Q: What does r2SCAN give for interstitial Si near the interface of SiO2 on Si(001) (model 3) (1.0 Å into the amorphous SiO2 from interface 1, bonded to 3 O at charge +2, bonded to 1 H + 3 Si at charge 0) (remark: one site in one model; shallow levels aren't counted; includes a wider rearrangement of the stack; the defect moves or rebonds away from this site)?
A: The thermodynamically stable charge state across the entire band gap of Si is 0.00 e.

Q: What does HISS give for Si on Hf's site near the interface of Hf0.5Zr0.5O2/SiO2 on Si(001) (0.7 Å into the amorphous Hf0.5Zr0.5O2 from interface 2, the first interface of SiO2 with Hf0.5Zr0.5O2, at a site bonded to 6 O) (remark: one site in one model; shallow levels aren't counted)?
A: The thermodynamically stable charge state across the entire band gap of Si is 0.00 e.

Q: What does HSE06 give for V_Si near the interface of HfO₂/SiO₂ on Si(110) (0.6 Å into the Si from interface 4, the lower (110) face of Si against SiO2, at a site bonded to 1 O + 3 Si) (remark: one site in one model; shallow levels aren't counted; the defect moves or rebonds away from this site; includes a wider rearrangement of the stack)?
A: The thermodynamically stable charge state across the entire band gap of Si is 0.00 e.

Q: What does HSE06 give for O interstitial near the Si₄O₅N₂–Si(001) interface (0.6 Å into the Si from interface 1, bonded to 2 Si at charge 0) (remark: one site in one model; shallow levels aren't counted)?
A: The thermodynamically stable charge state across the entire band gap of Si is 0.00 e.